Simulation summary

| compound | symmetry | system | theory | surface energy [J/m²] |
|---|---|---|---|---|
| tetragonal La<sub>2</sub>YSi<sub>2</sub> (100) | P4/mbm | terminated by La over Si | DFT-r2SCAN | 1.12 |
| hexagonal CsMgBr<sub>3</sub> (cesium magnesium bromide) | P6<sub>3</sub>/mmc | (11-20) surface plane, terminated by Br over CsMgBr | r2SCAN+rVV10 | 0.25 |
| tetragonal CuIn<sub>3</sub>P<sub>2</sub>Te<sub>2</sub> (114) | P-4m2 | terminated by CuIn<sub>3</sub>P<sub>2</sub>Te<sub>2</sub> over CuIn<sub>3</sub>P<sub>2</sub>Te<sub>2</sub> | r2SCAN+rVV10 | 0.64 |
| orthorhombic MnSnSb<sub>2</sub>O<sub>8</sub> (001) | Cmmm | terminated by half a layer of MnO<sub>2</sub> over SbO<sub>2</sub> | DFT-r2SCAN | 1.64 |
| MgSiP2 | Pna21 | (110) surface, ending in MgP over Mg | DFT-r2SCAN | 1.14 |
| LiB13C2 | Imma | (011) surface, ending in Li over 2 B | DFT-r2SCAN | 3.29 |
| CaBe2Ge2-type UCo<sub>2</sub>P<sub>2</sub> (001) | - | terminated by half a layer of P over Co | DFT-r2SCAN | 2.08 |
| SrAgGa6 | P4/mmm | (101) surface, ending in half a plane of Sr over Ga | DFT-r2SCAN | 0.88 |